First-principles data

PBEsol on r²SCAN geometries gives Ag on N's site in TaN (P-6m2) (rich limits set by the pure elements or spontaneous vacancies, ignoring other compounds) (remark: not checked against measurements; may not be converged with the cell's size) an Ag impurity formation energy in the Ta-rich limit, referenced to bulk Ag of 9.74 eV and an Ag impurity formation energy in the N-rich limit, referenced to bulk Ag of 12.40 eV.
ωB97M-V//r²SCAN+rVV10 predicts that the etch step F2(g) → 2 F (together on a further Si), with the surface's Ge-Si and Si-F parted (the first reaction of F2 near the Ge-Si back bond of (*Si)GeF3; once the site has reacted with 2 F2) on Si₀.₅Ge₀.₅(100)-(2×1), with one F on each dimer atom (reactant-state bonds at one Si centre: r(Si–Si) = 2.35/2.37/2.37 Å, r(Si–Ge) = 2.38 Å, cell area = 1.22 nm²) (remark: not checked against measurements; one random arrangement of the alloy) has an E_ads of the reactant prior to reaction (more negative = stronger binding) of -0.13 eV and a reaction energy referenced to the separated reactants of -7.00 eV.
PBEsol on rescaled r²SCAN geometries gives an additional N atom in a-TaN (in one cell, at the most stable site, with nearby atoms Ta 2.14, Ta 2.18, Ta 2.18, Ta 2.21, Ta 2.22, Ta 2.39 Å away, without zero-point energy) (remark: not checked against measurements; a learned potential made the glass) an energy of solution per solute atom at the most favorable site with respect to gas-phase N₂ of -1.86 eV.
r²SCAN+rVV10 predicts that 1T-HfSe₂ monolayer, free-standing, with adjacent upper-face and lower-face Se vacancies at minimum separation and one Co atom (remark: this method missed its lab check; may not be converged; the empty opening is metastable) has a depth of the deepest binding site below the free-atom energy (positive if bound) of 4.85 eV, a transition-state energy relative to the isolated atom, for passage through the sheet of -3.53 eV, a most favourable site energy per Co atom relative to bulk Co of 0.04 eV, a transition-state energy for passing through the sheet, relative to bulk Co of 1.37 eV, an energy change from an adatom on the pristine sheet to the most stable site of -1.56 eV and an ETS for penetration vs. adatom on the pristine sheet of -0.23 eV.
ωB97M-V/SMD//B3LYP-D4 predicts that the fourth intermediate in the aqueous cleavage of the Zr-O bond of Zr(OH)3-OZr(OH)3 (a cluster model of ZrO2) by HO2⁻ (keeping its O-O bond) (3 further explicit waters, etchant at 1 mol/L, a path on which the metal first binds the new group; at this point: with the bond whole and a new group other than water on the metal) has a WBI of the Zr–O bond to the leaving group of 0.40, an IAO charge on the central Zr atom of 1.71 e and a charge of the departing O atom in the intrinsic atomic orbital basis of -0.83 e.
rev-vdW-DF2//r²SCAN+rVV10 gives the reaction SiMe2(tBu)(NMe2) → SiMe2(tBu)* + NMe2* (SiMe2(tBu)(NMe2) = (tert-butyl)(dimethylamino)dimethylsilane) on clean (100) surface of TiN (supercell area of 1.16 nm²) (remark: r2SCAN+rVV10 missed its lab check on barriers) an activation barrier from the adsorbed state of 1.67 eV and a transition-state energy referenced to the reactants at infinite separation of 0.81 eV.
r²SCAN+rVV10 predicts that C2H5SH(ads) on clean Cu(100) (molecular adsorption, coverage 0.99 nm⁻²) has a net QTAIM charge of the adsorbate of 0.02 e and a Δφ upon adsorption of -1.12 eV.
PBEsol + defect scattering theory predicts that an osmium antisite on the aluminum site (OsAl) in Os₂Al₃ (I4/mmm) (Wyckoff position 4e (Al)) (remark: not checked against measurements; it's magnetic in only some functionals) has an average residual resistivity per at.% over crystal directions, dilute limit of 62.1 μΩ cm per at.%.